First-principles data

harmonic transition-state theory on rev-vdW-DF2 predicts that the reaction Zn(C2H5)* + RuF5* → Zn(C2H5)F* + RuF4* on Ru(0001) (remark: this method missed its lab check on barriers; further bonds break past the saddle) has a log10(k_f/s⁻¹) at 200 °C, per site at unit coverages of 12.0, a log10(k_f/s⁻¹) at 300 °C, per site at unit coverages of 12.1, a log10(k_f/s⁻¹) at 400 °C, per site at unit coverages of 12.2 and a 300 °C reverse rate constant per site at unit coverages, log10(k/s⁻¹) of 8.8. harmonic transition-state theory on optB88-vdW//rev-vdW-DF2 gives *CH3C(CH)(CH3)NH2 → *CH3C(C)(CH3)NH2 + *H over Mo(110) (remark: the same calculation in rev-vdW-DF2 missed its lab check on barriers) a log10 k_fwd (s⁻¹) at 200 °C of 9.2, a log10 k_fwd (s⁻¹) at 300 °C of 9.9, a log10 k_fwd (s⁻¹) at 400 °C of 10.4 and a 300 °C reverse rate constant per site at unit coverages, log10(k/s⁻¹) of 4.7. harmonic transition-state theory on RPBE//rev-vdW-DF2 predicts that the formation of SiOC(CF3)(CHC(CF3)(O))* and CH3* from Si(CH3)(OC(CF3)(CHC(CF3)(O)))* on the (111) surface of iridium has a log10 k_fwd (s⁻¹) at 200 °C of 0.9, a log10 k_fwd (s⁻¹) at 300 °C of 3.1, a log10 k_fwd (s⁻¹) at 400 °C of 4.6 and a 300 °C reverse rate constant per site at unit coverages, log10(k/s⁻¹) of 8.5. harmonic transition-state theory on RPBE//rev-vdW-DF2 predicts that the reaction CHCH(C)O* → CHCHO* + C* on Rh(211) has a log10 k_fwd (s⁻¹) at 200 °C of 9.0, a log10 k_fwd (s⁻¹) at 300 °C of 9.8, a log10 k_fwd (s⁻¹) at 400 °C of 10.3 and a 300 °C reverse rate constant per site at unit coverages, log10(k/s⁻¹) of -1.1.